Compound	Space group	System	Functional	Remark	Result
pristine (101) facet of anatase TiO2	-	surface Ti atom (bonded to 5 O, and to O of the adsorbate; 0.7 Å below the adsorbate-free surface's top heavy atom) beside intact adsorbed H2O, at a coverage of 0.86/nm²	r²SCAN+rVV10	-	Ti-O bond length (min) 1.82 Å; longest Ti–O bond length 2.07 Å; surface–adsorbate Ti–O bond length 2.25 Å
Ru	P63/mmc, No. 194	ordered alloy with Mg on 1 of 16 Ru sites, Ru15Mg (P-6m2), uncharged cell, stretched in the [0001] direction with all other strains free to relax	r²SCAN	run without spin, though a magnetic state lies lower at the highest stress	separation of the neighboring ruthenium atoms pulled apart most under tensile loading to 12.5% strain 3.055 Å; separation of the neighboring ruthenium atoms pulled apart most under tensile loading to 15% strain 3.143 Å; separation of the neighboring ruthenium atoms pulled apart most under tensile loading to 17.5% strain 3.225 Å; separation of the neighboring ruthenium atoms pulled apart most under tensile loading to 20% strain 3.307 Å
N replacing O near the interface between an Al2O3 overlayer and Al0.25Ga0.75N(0001)	-	amorphous Al2O3 side of interface 1, 0.7 Å in, Al0.25Ga0.75N Ga face (0001), bonded to 2 Al + 1 Ga	TASK	one site in one model; the same calculation in HSE06 missed its lab check	(0/-1) charge transition level above the VBM of Al0.25Ga0.75N 1.87 eV
short-circuited capacitor of tetragonal P4mm PbZr0.5Ti0.5O3(001) with Ni-terminated NiAl(001) electrodes	-	16 cation planes thick, ending in (Zr,Ti)O2 below and PbO above, ordered alloy, CsCl-type NiAl strained to fit the film, abrupt single-domain model, polarized toward the top interface, at the interface that the polarization points away from	r²SCAN+rVV10	not checked against measurements	area-normalised count of contacts from film titanium to electrode nickel 12.6 per nm²; shortest Ti(film)–Ni(electrode) distance 2.96 Å; interatomic distance averaged over Ti(film)···Ni(electrode) contacts 2.99 Å; area-normalised count of contacts from film zirconium to electrode aluminum 3.1 per nm²; shortest Zr(film)–Al(electrode) distance 3.47 Å; interatomic distance averaged over Zr(film)···Al(electrode) contacts 3.47 Å
protolysis MoOF4 + (CH3)3CNH2 → MoO((CH3)3CNH)F3 + HF (gas phase)	-	-	PW6B95-D3(BJ)//ωB97X-D3(BJ)	the same calculation in ωB97M-V missed its lab check on activation energies	enthalpic barrier at 298 K from infinitely separated reactants along the singlet reaction path 21.7 kJ mol⁻¹
β-Si3N4 (0001) with surface densities of 6.0 nm⁻² for NH2 and 6.0 nm⁻² for NH	-	N atom (in a molecule with no bond to the surface; bonded to 2 C and Hf; accepting an H bond from N; one of 4 alike) of intact adsorbed Hf(NMe2)4, at a coverage of 0.67/nm²	PBEsol ΔSCF on r²SCAN+rVV10 geometries	not checked against measurements	N 1s binding energy shift relative to N bonded to 2 C and one Hf in gas-phase TDMAH -0.72 eV
monoclinic ZrO2	-	C–Hf complex (C_O–Hf_Zr), charge -1, spin 1/2, on the O site with 4 Zr at a mean 2.21 Å, about C1 symmetry, nucleus: C with 3 Zr at 2.17 to 2.27 Å and 1 Hf at 2.23 Å, part of the defect and with the most spin	PBEsol on HSE06 geometries	this charge is never the stable one	¹³C isotropic hyperfine parameter a_iso 30.3 MHz; dipolar part of the ¹³C hyperfine interaction, (A∥ − A_iso)/2 52.9 MHz; Voronoi spin population of the atom 0.637 electrons
a-InGaZnO (In:Ga:Zn = 2:3:1)	-	O atom (bonded to 2 In and 1 Ga; 3.69 Å from the defect) at interstitial H (charge +1; as a hydroxyl; nearest metals Ga at 2.3 Å, Ga at 2.6 Å, In at 2.6 Å, In at 3.0 Å and Ga at 3.0 Å)	LAK on r²SCAN geometries	such values missed their lab check; a learned potential made the glass	NQCC C_Q for ¹⁷O 5.10 MHz
2H-WSe2	-	Re–vacancy complex (Re_W–Va_Se), 2H polytype, at the measured lattice, charge -1, atom: W with 5 Se at 2.49 to 2.59 Å and 1 W at 2.87 Å, 2.4 Å from the defect	r²SCAN	-	QTAIM atomic charge of W in the ground state 0.94 e; shift in the QTAIM atomic charge of W from its value in the defect-free crystal -0.14 e
alpha-Al2O3	R-3c	interstitial Ni, net spin 1 μB at charge +3 and 2 μB at charge +2	HSE	such values missed their lab check	0 K emission peak width (FWHM) for capture of a CBM electron by the +3 charge state 0.83 eV
Cl adatom on Cl-precovered (9.0 per nm²), Si-terminated CoSi2(111)	-	supercell area of 1.12 nm²	rev-vdW-DF2	the surface itself rearranges; the layer rearranges into a higher form than its reference, and a lower one may exist; may include a further rebuilding of the surface	nearest-neighbour Cl_ads–Si_surf distance 2.07 Å
(0001) surface of α-quartz SiO2, originally bare and siloxane-terminated, then dosed with 0.7 HF per nm²	-	recoil ejection of SiF from the surface, 1.44 nm² cell, 0 K, initial velocity along the outward normal given to the whole SiF unit, which is anchored by 3 Si-O bonds and whose Si sits 1.52 Å below the top atom	HSE06 on r²SCAN geometries	not checked against measurements	unrelaxed removal energy of neutral SiF (all atoms fixed) 15.88 eV